Simulation summary

DFT-PBEsol gives CsVBr₆ [F4̄3m] a median optical transition energy of 1.117 eV.
DFT-PBEsol predicts that stannite Cu₂ZnSiS₄ [I4̄2m] (-0.8% biaxial strain in the (110) plane) has a median optical transition energy of 5.358 eV, an energy relative to the unstrained structure of 1.213 meV atom⁻¹ and an avg. in-plane stress (+ = tension) of -1.281 GPa.
r2SCAN+rVV10 gives AgCuZnSiSe4 [I-4] a median optical transition energy of 4.881 eV.
hybrid DFT (HSE06) predicts that AuAlSnSe₄ [C2] (I-4 order) has a median optical transition energy of 4.713 eV.
rev-vdW-DF2 predicts that HfPtS₃Te [P3m1] (+1.5% uniaxial strain along [0001]) has a median optical transition energy of 2.624 eV, an energy relative to the unstrained structure of 0.332 meV atom⁻¹ and a uniaxial normal stress (compression negative) of 0.416 GPa.
N12 gives zircon-type LuPO₄ [I4₁/amd] a median optical transition energy of 11.72 eV.
HSE06+BSE gives N [C222₁] (at 0.5 GPa) a median optical transition energy of 11.98 eV.
rev-vdW-DF2 gives TeSe₃O₈ [Pm] (+2% uniaxial strain along [010]) a median optical transition energy of 6.063 eV, an energy relative to the unstrained structure of 1.727 meV atom⁻¹ and a uniaxial normal stress (compression negative) of 2.121 GPa.
Hartree-Fock gives BiAlO3 [R3m] a median optical transition energy of 15.34 eV.
HSE06+BSE gives SnGe3Se3Te [Amm2] (+2% biaxial strain in the (100) plane) a median optical transition energy of 1.852 eV.
DFT-PBEsol gives SrPbMgH₆ [P3m1] (+1.2% shear strain between [0001] and [1-100]) a median optical transition energy of 4.008 eV, an energy relative to the unstrained structure of 0.166 meV atom⁻¹ and a τ_shear of 0.383 GPa.
DFT (r2SCAN) gives Mg₂PN₃ [Cmc2₁] a median optical transition energy of 9.949 eV.